Simulation summary

SiCl4 adsorbed on methylated amorphous SiO2 with 2.8 Si-CH3/nm² and 1.4 OH/nm² (model of SiOCH) (surface cell area 1.45 nm², p = 10 Pa) was studied in transition-state theory on HSE06-D3(BJ)//r²SCAN+rVV10 (remark: not checked against measurements; one patch of a glass that a learned potential made; the slab may have a lower form), where its lg θ_eq for molecular adsorption at 250 °C, with no reactions considered equals -6.7.
GeH4 adsorbed on amorphous Si3N4 with 4.3 NH2 and 4.3 NH per nm² (1.16 nm² cell, gas at 10 Pa) was studied in transition-state theory on r²SCAN+rVV10 (remark: not checked against measurements; one patch of a glass that a learned potential made; the slab has a lower form), where its lg θ_eq for molecular adsorption at 250 °C, with no reactions considered equals -8.0.
Within transition-state theory on r²SCAN+rVV10, tetrakis(dimethylamido)molybdenum adsorbed on a full inhibitor layer of bis(dimethylamino)dimethylsilane (bound by SiMe2(NMe2)2 + H* → SiC4H12N* + C2H7N; 1.8 per nm²), less one molecule per cell, on a-Al2O3 (7.2 OH/nm²) (surface cell area 1.11 nm², p = 10 Pa) (remark: not checked against measurements; its electronic state is in doubt; one patch of a glass that a learned potential made; the slab has a lower form; with estimated vibrations) is found to have a lg θ_eq for molecular adsorption at 250 °C, with no reactions considered of -5.2.
H2 adsorbed on bare copper(100) (surface cell area 1.01 nm², p = 10 Pa) was studied in transition-state theory on r²SCAN+rVV10, where its lg θ_eq for molecular adsorption at 250 °C, with no reactions considered equals -8.7.